## Ru5Ta6Ti (Cmmm)
r²SCAN results
ρλ along the worst axis: 21.8 ×10⁻¹⁶ Ω m²

## La8As4Se3 (C2/m)
r²SCAN+rVV10 results
ρλ along the worst axis: 31.2 ×10⁻¹⁶ Ω m²

## CaNiGeSi2 (I4mm)
r²SCAN results
ρλ along the worst axis: 20.8 ×10⁻¹⁶ Ω m²

## YHfNi2As2 (P63/mmc)
r²SCAN results
ρλ along the worst axis: 26.3 ×10⁻¹⁶ Ω m²

## Ir2Si3 (P63/mmc)
r²SCAN results
ρλ along the worst axis: 21.4 ×10⁻¹⁶ Ω m²

## TiLaSi3 (P63/mmc)
r²SCAN results
ρλ along the worst axis: 29.9 ×10⁻¹⁶ Ω m²

## CaCu2BS4 (I-42m)
r²SCAN results
ρλ along the worst axis: 28.4 ×10⁻¹⁶ Ω m²

## RhMn2Sr3O9 (P-3m1)
r²SCAN+U results
ρλ along the worst axis: 39.0 ×10⁻¹⁶ Ω m²
transport spin polarization P_t: 37 %

## In2Rh5Zr (I4/mmm)
r²SCAN results
ρλ along the worst axis: 46.9 ×10⁻¹⁶ Ω m²

## ordered Hf0.5Zr1.5Sb (P-4m2)
r²SCAN results
ρλ along the worst axis: 36.8 ×10⁻¹⁶ Ω m²

## Mn3Cu4Ge2 (P-62m)
r²SCAN results
ρλ along the worst axis: 21.9 ×10⁻¹⁶ Ω m²
transport spin polarization P_t: 44 %

## Sn2Ni4Sm (I4/mcm)
r²SCAN results
ρλ along the worst axis: 17.4 ×10⁻¹⁶ Ω m²

## Ni5Co4 (I4/mmm)
r²SCAN results
ρλ along the worst axis: 7.54 ×10⁻¹⁶ Ω m²
transport spin polarization P_t: 66 %

## Ta3Mo13 (Amm2)
r²SCAN results
ρλ along the worst axis: 9.90 ×10⁻¹⁶ Ω m²

## Ba2NiAsN (P4/mmm)
r²SCAN results
ρλ along the worst axis: 532 ×10⁻¹⁶ Ω m²
transport spin polarization P_t: -1 %

## CaRh2Si (P63/mmc)
r²SCAN results
ρλ along the worst axis: 31.5 ×10⁻¹⁶ Ω m²